Computed values

With DFT (PBEsol), we obtain for C2 Ga1 Ta2 Zr1 (P6₃mc) an energy of formation of -0.7 eV per atom.
With HSE06 hybrid DFT, we obtain for Ga1 La4 Mg3 (R-3m) an energy of formation of -0.3 eV per atom.
Calculations on BaCaS2O8 (R-3) with SCAN+rVV10 yield an energy of formation of -2.5 eV per atom.
When AlN (hexagonal, P63mc) is measured, the formation enthalpy is -75.6 kcal/mol (298 K). With HSE06 hybrid DFT, we obtain for AlN (R3m) (remark: doubtful: it includes the strain energy of another functional's geometry) an energy of formation of -1.5 eV per atom.
With OFR2, we obtain for Pd2 Re1 Ti3 (P4/mmm) an energy of formation of -0.5 eV per atom.
Calculations on Ba1 Ca1 Sr2 Te4 (Cmmm) with PBEsol+D3(BJ)-ATM yield an energy of formation of -1.8 eV per atom.
With SCAN, we obtain for Na5H4F (R-3m) (remark: doubtful: it includes the strain energy of another functional's geometry) an energy of formation of -0.8 eV per atom.
Calculations on B2 Cu2 S1 Se2 Te1 (C2) with DFT-LDA yield an energy of formation of -0.1 eV per atom.
With DFT-LDA, we obtain for H4 Na1 Sc1 (Cmcm) (remark: doubtful: it relaxed to a cell whose proportions differ from the given one's by over 8%) an energy of formation of -0.3 eV per atom.
With HSE06 hybrid DFT, we obtain for Lu2 O7 Sc1 Ta1 (Cmcm) an energy of formation of -3.4 eV per atom.
With OFR2, we obtain for Ca3 N6 W2 (I4/mmm) (remark: doubtful: it includes the strain energy of another functional's geometry) an energy of formation of -1.1 eV per atom.
With DFT (PBEsol), we obtain for Bi1 Br2 La1 O2 (P4mm) an energy of formation of -2.2 eV per atom.
With HSE06 hybrid DFT, we obtain for C2 Mg1 Si1 Zr4 (P-6m2) (remark: doubtful: it includes the strain energy of another functional's geometry) an energy of formation of -0.7 eV per atom.
With LAK, we obtain for C2 Hf1 W2 (R-3m) (remark: doubtful: it includes the strain energy of another functional's geometry) an energy of formation of -0.4 eV per atom.
Calculations on Hg1 K1 Rb1 Te1 (F-43m) with DFT (PBEsol) yield an energy of formation of -0.7 eV per atom.
With mBEEF, we obtain for VNICl3 (P-1) (remark: doubtful: it includes the strain energy of another functional's geometry) an energy of formation of -0.8 eV per atom.
With r2SCAN meta-GGA, we obtain for Zr2TaSi2 (P4/mbm) an energy of formation of -0.9 eV per atom.
Calculations on Br1 I2 Lu1 (P2₁/m) with r²SCAN+rVV10 (remark: doubtful: it includes the strain energy of another functional's geometry) yield an energy of formation of -1.9 eV per atom.
Calculations on Cs2 S1 Sb2 Te3 (P1) with r2SCAN meta-GGA yield an energy of formation of -0.7 eV per atom.
Calculations on LaY3C8 (Immm) with HSE06 hybrid DFT yield an energy of formation of -0.3 eV per atom.
Calculations on Mg1 Pd1 Sc1 Sn1 (F-43m) with SOGGA11 yield an energy of formation of -0.7 eV per atom.
With r²SCAN+SOC, we obtain for Ag2 B1 (Pnnm) (remark: doubtful: it includes the strain energy of another functional's geometry) an energy of formation of 0.8 eV per atom.
Calculations on LiNbF6 (Fm-3m) with DFT (PBEsol) yield an energy of formation of -3.2 eV per atom.
Calculations on Hg3 S4 Zn1 (I-42m) with DFT-LDA yield an energy of formation of -0.4 eV per atom.